First-principles data

Co4Sc3Cr2V3O16 in P2 was studied in HSE06, where its calculated band-gap energy equals 2.65 eV.

magnesium tantalum oxide (Mg5Ta4O15) in No. 1 was studied in r2SCAN, where its calculated band-gap energy equals 4.37 eV.

Within r2SCAN, NaCo12Ni8InGaB6 in No. 216 is found to have a calculated band-gap energy of 0.00 eV.

Ba3Ge4Se in No. 140 was studied in r2SCAN+rVV10, where its calculated band-gap energy equals 0.62 eV.